Calculated properties

amorphous Sb60As10S21Te9 by r2SCAN with HSE06's shift (remark: a learned potential made the glass) → index of refraction at 1550 nm 5.199